Calculated properties

indium monosulfide, nanosheet, uniaxially strained by +4.5% along a shortest lattice vector; WC; ionization potential: 6.31 eV
Sc2Te3, sheet, -2% uniaxial strain along a shortest lattice vector; DFT-PBE; ionization potential: 5.16 eV